RhTeCl in C2/m, sheet, 2 layers / optB88-vdW / electron affinity (EA) 4.5 eV
tetragonal MnPt8 in I4/mmm, No. 139, cobalt-for-platinum substitution (Co_{Pt}) (next to 1 Mn and 11 Pt), 1 in every 24 substituted / PBEsol+DMFT / maximum dynamically screened moment of a d shell in the paramagnetic state 3.992 μ_B / maximum equal-time d-shell moment 4.095 μ_B